rubidium sulfide (Rb2S2) [Immm] by r²SCAN+rVV10 → net spin moment 0.00 Bohr magnetons per atom
radium zirconium selenide (Ra2ZrSe4) [I4/mmm] by r²SCAN+rVV10 → net spin moment 0.00 Bohr magnetons per atom
KH4ClF4 [I41/a] by r²SCAN+rVV10 → net spin moment 0.00 Bohr magnetons per atom
Ca-Pd-Sn compound Ca2Pd2Sn [Fdd2] by r²SCAN → net spin moment 0.00 Bohr magnetons per atom
bismuth indium telluride (BiInTe3) [R3m] by HSE06+D3 → net spin moment 0.00 Bohr magnetons per atom
lithium zinc oxide (Li4ZnO3) [Pmn21] by r²SCAN+rVV10 → net spin moment 0.00 Bohr magnetons per atom
strontium aluminum arsenide (SrAl2As2) [P63/mmc] by r²SCAN+rVV10 → net spin moment 0.00 Bohr magnetons per atom
Ta-Pt compound TaPt [P4/mmm] by PBEsol → net spin moment 0.00 Bohr magnetons per atom
thallium indium chloride (TlInCl2) [R-3m] by r²SCAN+rVV10 → net spin moment 0.00 Bohr magnetons per atom
Cs-Au-Zn compound CsAuZn2 [R3m] by r²SCAN+rVV10 → net spin moment 0.00 Bohr magnetons per atom
SbSBr [Pnma] by HSE06+D3 → net spin moment 0.00 Bohr magnetons per atom
strontium palladium hydride (SrPd2H3) [I4/mmm] by r²SCAN → net spin moment 0.00 Bohr magnetons per atom
wurtzite LiBr by r²SCAN+rVV10 → net spin moment 0.00 Bohr magnetons per atom
MgTaO2N [Cc] by r²SCAN+rVV10 → net spin moment 0.00 Bohr magnetons per atom
AgAlO2 [P63/mmc] by r²SCAN → net spin moment 0.00 Bohr magnetons per atom
YGeB [I41md] by r²SCAN → net spin moment 0.00 Bohr magnetons per atom
LiPt2Zn [Fm-3m] by r²SCAN → net spin moment 0.00 Bohr magnetons per atom
wurtz-kesterite Cu2ZnGeS4 by r²SCAN+rVV10 → net spin moment 0.00 Bohr magnetons per atom
ZrBr2Cl2 [Cmmm] by HSE06+D3 → net spin moment 0.00 Bohr magnetons per atom
calcium niobium vanadium oxide (CaNbVO6) [P1] by PBEsol → net spin moment 0.00 Bohr magnetons per atom
rhombohedral BiI3 by r²SCAN → net spin moment 0.00 Bohr magnetons per atom
NaBeH3 [P212121] by HSE06 → net spin moment 0.00 Bohr magnetons per atom
zirconium iodide (ZrI2) [P63/mmc] by HSE06+D3 → net spin moment 0.00 Bohr magnetons per atom
molybdenum rhenium selenide (MoRe2Se4) [P-1] by r²SCAN+rVV10 → net spin moment 0.00 Bohr magnetons per atom